{"compound": "Co_1 on Cu(111)", "method": "transition-state theory on RPBE with r²SCAN+rVV10's prefactor", "remark": "the same calculation in r2SCAN+rVV10 missed its lab check on barriers; only a scale, as the barrier is under 3 kT", "hopping rate per path in the easiest direction at 25 °C [s⁻¹]": 4.1e+11, "hopping rate per path in the easiest direction at 100 °C [s⁻¹]": 5.7e+11, "hopping rate per path in the easiest direction at 250 °C [s⁻¹]": 8.3e+11, "hopping rate per path in the easiest direction at 400 °C [s⁻¹]": 1e+12}